Au3Sn in Pmmn, #59 by rSCAN → DOS near E_F (about ±0.2 eV) 0.235 states/eV per atom